Computed values

Task: estimate the DFT (PBEsol) result for ZrTaN (space group P4/nmm).
Answer: calculated E<sub>gap</sub> 0.0 eV

Task: estimate the DFT (r2SCAN) result for ScTe (space group P6<sub>3</sub>/mmc).
Answer: E<sub>f</sub> -1.3 eV atom⁻¹

Q: What does hybrid DFT (HSE06) give for ScV<sub>2</sub>O<sub>6</sub> (space group Cm)?
A: The cutoff MFP giving half of the total lattice thermal conductivity at 300 K by the BTE with the HSE06 hybrid functional is 5.4 nm and the Γ<sub>4ph</sub>/Γ<sub>total</sub> of heat-carrying modes (300 K, BTE, HSE06) is 16.3 %.

Task: estimate the DFT (r2SCAN) result for RbTbS2 (space group R-3m).
Answer: E<sub>f</sub> -2.2 eV atom⁻¹